At the PET-OMat-S (machine-learned potential) level, RuZn2Al6 (P-62m) shows a shear modulus (VRH average) of 33.05 GPa, an aggregate Young's modulus Y (VRH) of 88.74 GPa, an elastic stiffness c11 of 173.5 GPa, an elastic stiffness c12 of 66.56 GPa, an elastic stiffness c13 of 58.98 GPa and an elastic stiffness c33 of 135.4 GPa.
At the PET-OMAD-S (machine-learned potential) level, Ru3AgCu2 (P4/mmm) shows a shear modulus (VRH average) of 51.96 GPa, an aggregate Young's modulus Y (VRH) of 144.1 GPa, an elastic stiffness c11 of 289.8 GPa, an elastic stiffness c12 of 223.1 GPa, an elastic stiffness c13 of 177.2 GPa and an elastic stiffness c33 of 220.2 GPa.